With PBEsol+SOC, we obtain for Hf2NZr (space group P4/nmm) a calculated band gap E_g of 0.00 eV. Calculations on Ti2PdCuGa4 (space group Amm2) (on the lattice of Ti2PdAuGa4) with GGA-PBEsol yield a calculated band gap E_g of 0.00 eV. Calculations on cyclododecasulfur (S) (biaxially strained by -1.5% in the (001) plane) with r2SCANh yield a calculated band gap E_g of 2.96 eV. In the lab, unstrained S (orthorhombic, Fddd) shows a band gap of 2.6 eV. Calculations on As2KMg4P (space group P4/mmm) (P = 3 GPa) with GW (G0W0 from r2SCAN) yield a calculated band gap E_g of 1.90 eV. With r²SCAN, we obtain for AlIn5N7Y (space group R3m) (biaxially strained by +2% in the (0001) plane) a calculated band gap E_g of 0.93 eV. With r²SCAN, we obtain for Pb6SSeTe4 (space group Cm) (-1% biaxial strain in the (100) plane) a calculated band gap E_g of 0.80 eV. With evGW0@r2SCAN, we obtain for Al3As4Ga2P (space group Imm2) (with the lattice vectors of In2Al3PAs4) a calculated band gap E_g of 1.81 eV. With HSE06+D3(BJ), we obtain for Mo2SSe3 (space group Pmm2) a calculated band gap E_g of 1.16 eV. Calculations on La6Mn2InGaS14 (space group P3) (spins ferromagnetic) with GGA-PBEsol yield a calculated band gap E_g of 0.28 eV. Calculations on F8Ga2Zr (space group C2/m) with evGW@r2SCAN yield a calculated band gap E_g of 8.32 eV. With HSE, we obtain for Ag4Al6IrNi (space group P4mm) a calculated band gap E_g of 0.00 eV. With sX-LDA, we obtain for AgCu2Se4V (space group P-42m) a calculated band gap E_g of 1.52 eV.